Calculated properties

am-InGaZnO4, O atom (neighbours Ga at 1.90 Å (which has 4 O), Ga at 1.91 Å (4 O), Zn at 2.06 Å (4 O); 2.42 Å from the defect) at interstitial H (charge 0; as H on metal; nearest metals Zn at 1.6 Å, In at 2.0 Å, Zn at 2.5 Å, Zn at 2.7 Å and Ga at 3.0 Å) by HSE06 on r2SCAN geometries (remark: a learned potential made the glass; the structure isn't a minimum in HSE06; this form is never the stable one in HSE06) → s contribution to the local spin moment in the PAW sphere 0.005 electrons, l = 1 projected spin population in the atom's PAW augmentation sphere 0.123 electrons